DFT results

- FeAl5 [Pmma], (001) surface, 6.9 Å film: r²SCAN workfunction 4.32 eV